Calculated properties

At the r2SCAN+rVV10 level, the band of the antisymmetric deformation of SiH3 bonded to O (2 modes per cell) at the reacting site before the step O-SiH3* + H2O → O-SiH2(OH)* + H2 (earlier: SiH3(NiPr2) binds at O-H and loses NiPr2 as HNiPr2) on α-cristobalite SiO2(101) with 4.9 single silanols per nm² (1.6 nm² cell) (remark: not checked against measurements) shows an infrared intensity (per cell, field normal to the surface) of 26 km/mol. According to DFT (PBEsol), the band of the Al-N stretch of NH2 bonded to Al (mixed with the motion of the slab's own bonds; 2 modes per cell) at the reacting site before the step N-H* + Hf(NEtMe)4 → N-Hf(NEtMe)3* + HNEtMe on AlN(10-10), with one NH2 on each top Al and one H on each top N (0.9 nm² cell) (remark: not checked against measurements) has an infrared intensity (per cell, field normal to the surface) of 1.2 km/mol. At the r2SCAN+rVV10 level, the band of the symmetric Hf-Cl stretch of Cl bonded to Hf (one mode per cell) at the reacting site after the step Si-H* + HfCl4 → Si-HfCl3* + HCl on H-saturated Si(100)-2×1 (two H per dimer, one on each Si) (computational cell 1.2 nm² in area) (remark: not checked against measurements; this method's intensities are noisy on Si and Ge, and weak ones by twofold or more; the product may have lower forms) shows an infrared intensity (per cell, field normal to the surface) of 8.1 km/mol. According to r2SCAN+rVV10, the band of the bend of OH bonded to two Hf (the 3rd highest in wavenumber of 3 such; one mode per cell) at the reacting site after the step OH* + EtSH → SEt* + H2O on hydroxylated monoclinic HfO2(-111) with terminal and bridging OH densities of 2.3 and 2.3 nm⁻² respectively (computational cell 1.3 nm² in area) (remark: not checked against measurements; the product may have lower forms) has an infrared intensity (per cell, field normal to the surface) of 4.0 km/mol. According to rev-vdW-DF2, the band of the antisymmetric Si-N stretch of N bonded to Hf and two Si (one mode per cell) at the reacting site after the step N-HfCl3* + NH3 → N-HfCl2(NH2)* + HCl (earlier: HfCl4 binds at N-H and loses Cl as HCl) on β-Si3N4(0001) with 6.0 NH2 and 6.0 NH per nm² (1.5 nm² cell) (remark: not checked against measurements; the product may have lower forms) has an infrared intensity (per cell, field normal to the surface) of 43 km/mol. According to r2SCAN+rVV10, the band of the Mo-F stretch of F bonded to Mo (one mode per cell) at the reacting site after the step MoF6 → MoF5* + F* on bare Ru(0001) (1.0 nm² cell) (remark: not checked against measurements; the product may have lower forms) has an infrared intensity (per cell, field normal to the surface) of 53 km/mol. At the DFT (PBEsol) level, the band of the N-H stretch of hydrogen-bonded NH bonded to two Si (mixed with the O-H stretch of hydrogen-bonded OH bonded to Si; the higher in wavenumber of 2 such; one mode per cell) on amorphous Si2N2O surface terminated with 1.7 NH2, 3.4 OH and 3.4 NH groups per nm² (computational cell 1.2 nm² in area) (remark: not checked against measurements; one small patch, and a learned potential made the glass) shows an infrared intensity (per cell, field normal to the surface) of 0.3 km/mol. According to r2SCAN+rVV10, the band of the Si-O stretch of O bonded to three Mg and Si (one mode per cell) at the reacting site after the step O-H* + SiMe3(NMe2) → O-SiMe3* + HNMe2 on hydroxylated MgO(111), with 13.1 bridging OH per nm² (computational cell 0.9 nm² in area) (remark: not checked against measurements; the product may have lower forms) has an infrared intensity (per cell, field normal to the surface) of 140 km/mol.